BLYP predicts that a niobium atom occupying a tin lattice site in SrLa2SnO6 (P2_1/c, #14) (1 out of 4) (remark: doubtful: it includes the strain energy of another functional's geometry) has a substitution energy of -3.91 eV.

TASK predicts that BaGaSnSb3 (010) (P2_1/m, #11) (slab thickness = 6.7 Å) has a calculated band gap of 0.00 eV.

GGA-PBEsol gives ordered Hf0.5Ti0.5Ge2 (010) (Amm2, #38) (slab thickness = 7.4 Å) a surface energy of 1.74 J/m².

SCAN+rVV10 predicts that Sc12In3Sn (P4/mmm, #123) (remark: doubtful: the average over energy may be far from the value at the Fermi level itself, and can even change the other way) has a density of states within about 0.4 eV of the Fermi level of 1.466 states/eV per atom.